First-principles data

- GaF3(01-12) [R-3c]/Ga2O3(01-12) [R-3c] junction: r²SCAN+rVV10 work of separation 1.40 J/m², shortest distance across 1.83 Å, interface dipole 2.95 eV
- PtS2(0001) [P-3m1]/TiO2(100) [P42/mnm] junction: r²SCAN+rVV10 work of separation 0.280 J/m², shortest distance across 3.04 Å, interface dipole -0.0703 eV
- YB4(100) [P4/mbm]/WC(10-10) [P-6m2] junction, fit 2: r²SCAN+rVV10 work of separation 2.85 J/m², shortest distance across 1.60 Å, contact potential -1.70 eV
- Pd3S(110) [Cmcm]/OsSb2(110) [Pnnm] junction: r²SCAN+rVV10 (remark: this method failed a lab check: work of separation) work of separation 2.47 J/m²